Calculated properties

Task: estimate the PET-MAD-S 1.6 (machine-learned potential) result for L10 CuNi (+1% strain applied along the [100] axis).
Answer: volume per atom 11 Å^3/atom